α-alumina, zinc-fluorine pair (ZnAl–FO), charge +1, spin 1/2, about C1 symmetry, nucleus: Al with 6 O at 1.83 to 1.99 Å, 1.91 Å from the atom with the most spin by PBEsol on HSE06 geometries (remark: the isotropic part lacks core polarization) => ²⁷Al Fermi contact coupling A_iso -14.5 MHz, axial part b of the aluminum-27 hyperfine interaction (A∥ = A_iso + 2b) 0.52 MHz
w-aluminum nitride, vacancy-scandium pair (VN–ScAl), charge -1, spin 1, about Cs symmetry, nucleus: Al with 3 N at 1.92 to 1.94 Å, 2.87 Å from the atom with the most spin, mean of 2 alike by HSE (remark: the isotropic part lacks core polarization) => ²⁷Al Fermi contact coupling A_iso 131 MHz, axial part b of the aluminum-27 hyperfine interaction (A∥ = A_iso + 2b) 8.94 MHz